[rev-vdW-DF2] HfGeTi2O8 [Pmm2], -3% biaxial strain in the (001) plane: hole mass (harmonic mean over directions) = 2.335 m_e
[r2SCAN+rVV10] ThTi2O6 [C2/c], -0.5% uniaxial strain along [010]: hole mass (harmonic mean over directions) = 2.383 m_e